First-principles data

binding of C<sub>2</sub>H<sub>2</sub>O<sub>4</sub> to [CrO<sub>2</sub>(OH)<sub>2</sub>] in water to give [CrO<sub>2</sub>(C<sub>2</sub>O<sub>4</sub>)(H<sub>2</sub>O)<sub>2</sub>], ligand, in any protonation state: oxalate / ωB97M-V/SMD//B3LYP-D4 with 12 explicit outer waters (remark: not checked against measurements, and ωB97M-V/SMD's mean absolute error on binding constants is 2.5 log units; a species often fell apart among outer waters; a species may have a lower form) / base-10 logarithm of the equilibrium constant at 25 °C -4.0 / standard free energy of reaction (ΔG°_r, 25 °C) 23.0 kJ mol⁻¹